Computed values

## the reaction HCOOH* → HCOO* + H* on Ir(111) precovered with 1.9 hfac per nm², 1.61 nm² cell, hfac: hexafluoroacetylacetonate
r2SCAN+rVV10//rev-vdW-DF2 results
remark: the same calculation in rev-vdW-DF2 missed its lab check on clean surfaces' barriers; the clean surface's cell may differ in width
difference in gas-referenced transition-state energy between the covered and clean surfaces (covered − clean): 0.04 eV

## the reaction Mo((CH3)3CN)2(N(CH3)2)2* → Mo((CH3)3CN)(N(CH3)2)2* + (CH3)3CN* on Si-terminated tetragonal MoSi2(112) precovered with 2.4 N(CH3)2 per nm², 1.65 nm² cell
optB88-vdW//rev-vdW-DF2 results
remark: the same calculation in rev-vdW-DF2 missed its lab check on clean surfaces' barriers; the surface itself rearranges; the layer rearranges into a higher form than its reference, and a lower one may exist; the clean surface was searched harder than the layer; it binds differently on the clean surface; the clean surface's value is doubtful
difference in gas-referenced transition-state energy between the covered and clean surfaces (covered − clean): 1.00 eV

## Cl transfer to the surface (SiCl2* → SiCl* + Cl*) on the Si-terminated Mo3Si(110) slab with a preadsorbed F layer of 14.8 atoms nm⁻², in-plane cell area 1.35 nm²
rev-vdW-DF2 results
remark: this method missed its lab check on clean surfaces' barriers; the layer has a lower arrangement that the search missed; the barrier may be too high, as the path starts above the reactants' lowest state; the surface itself rearranges; counts from the reactant's rearranged layer; the top may be too high, as its layer is in a higher form than the reactant's; may include a further rebuilding of the surface; only an estimate, as no saddle converged
difference in gas-referenced transition-state energy between the covered and clean surfaces (covered − clean): 1.60 eV

## reaction Ru(hfac)2(CO)2* + H* → Ru(hfac)(CO)2* + Hhfac* on Ru(0001) precovered with 5.0 H per nm², 1.59 nm² cell, Hhfac: hexafluoroacetylacetone (enol), hfac: hexafluoroacetylacetonate
optB88-vdW//rev-vdW-DF2 results
remark: the same calculation in rev-vdW-DF2 missed its lab check on clean surfaces' barriers; the layer rearranges into a higher form than its reference, and a lower one may exist; the search may have missed a lower arrangement of the layer; DFT didn't follow the whole path; the clean surface's cell may differ in width; the clean surface's value is doubtful
difference in gas-referenced transition-state energy between the covered and clean surfaces (covered − clean): -0.43 eV

## the reaction Mo(N(CH3)2)4* → Mo(CH3NCH2)(N(CH3)2)3* + H* on Mo(110) precovered with 14.3 Zn per nm², 1.75 nm² cell
r2SCAN+rVV10//rev-vdW-DF2 results
remark: the same calculation in rev-vdW-DF2 missed its lab check on clean surfaces' barriers; the barrier may be too high, as the path starts above the reactants' lowest state; it binds differently on the clean surface
difference in gas-referenced transition-state energy between the covered and clean surfaces (covered − clean): 3.90 eV

## elementary step SiH3Cl* → SiH3* + Cl* on CoSi(100) (Co/Si termination, Si precoverage 13.7 nm⁻²), in-plane cell area 1.17 nm²
RPBE//rev-vdW-DF2 results
remark: it binds differently on the clean surface
difference in gas-referenced transition-state energy between the covered and clean surfaces (covered − clean): 1.30 eV

## dissociation of adsorbed CH3CH2I into adsorbed C2H5 and I on Rh(111) at an EtCp precoverage of 1.9 nm⁻², in-plane cell area 1.57 nm²
rev-vdW-DF2 results
remark: this method missed its lab check on clean surfaces' barriers; the clean surface's cell may differ in width
difference in gas-referenced transition-state energy between the covered and clean surfaces (covered − clean): 0.19 eV